[HSE06] rhombohedral ZnPt3O8 (zinc platinum oxide) in R-3m: computed gap of one spin = 3.60 eV
[r2SCAN] Nd2MgTiO6 in P21/c: electron effective mass = 3.40 electron masses
[r2SCAN+rVV10] tetragonal LaUO2I2 in P4mm: electrons per atom (filled shells, La 5d) = 1.3, band centre from the valence band top (filled shells, La 5d) = -5.74 eV, electrons per atom (filled shells, La 4f) = 0.2, band centre from the valence band top (filled shells, La 4f) = -4.83 eV, electrons per atom (filled shells, U 6d) = 1.4, band centre from the valence band top (filled shells, U 6d) = -5.55 eV
[r2SCAN+U] tetragonal Ba10MnRu4O20 (barium manganese ruthenium oxide) in I4/mmm: magnetic moment = 0.3 μB per atom